Computed values

Within HSE06 on r²SCAN geometries, an O atom (bonded to 2 Ga and 2 Zn at 1.82 to 2.27 Å) in amorphous InGaZnO4 (defect-free, quenched sample 2) (remark: such values missed their lab check; a learned potential made the glass) is found to have an electric quadrupole coupling constant C_Q of the O-17 nucleus of 4.40 MHz.